Calculated properties

Task: estimate the RPBE result for Li2O (Fm-3m).
Answer: cell parameter a 4.697 Å
As measured, Li2O (Fm-3m) has a = 4.628 Å (antifluorite).